DFT results

We ran DFT (r2SCAN) on an isolated P impurity in SnGe2 (Imma, No. 74) and found that its solution enthalpy ΔH_sol of phosphorus is 0.27 eV, its heat of solution of phosphorus at its solubility limit is 0.37 eV, its relaxation volume of the P solute is -10.7 Å^3 and its solution enthalpy difference (at saturation minus from the element) is 0.11 eV.